DFT results

According to LAK on r²SCAN geometries, an O atom (bonded to 2 Ga and 1 Zn; 3.06 Å from the defect) at an O vacancy holding one H (charge -1; as H on metal; the missing O was bonded to 1 In, 2 Ga and 1 Zn; nearest metals Zn at 1.5 Å, Ga at 1.8 Å, Ga at 2.1 Å, Zn at 2.6 Å and In at 3.6 Å) in amorphous mixed oxide of indium, gallium and zinc in the atomic proportions 2:3:1 (remark: such values missed their lab check; a learned potential made the glass; metals trap two of the electrons, and in HSE06 such forms are almost never as stable as charge +1) has a ¹⁷O quadrupole coupling constant (C_Q) of 4.63 MHz.
At the LAK on r²SCAN geometries level, an O atom (bonded to 1 In and 2 Ga; 3.39 Å from the defect) at an O vacancy holding one H (charge +1; as H on metal; the missing O was bonded to 2 In and 2 Ga; nearest metals Ga at 1.8 Å, Ga at 2.1 Å, In at 2.5 Å, In at 2.5 Å and Zn at 3.2 Å) in amorphous In-Ga-Zn oxide (In:Ga:Zn = 4:2:3) (remark: such values missed their lab check; a learned potential made the glass) shows a ¹⁷O quadrupole coupling constant (C_Q) of 5.23 MHz.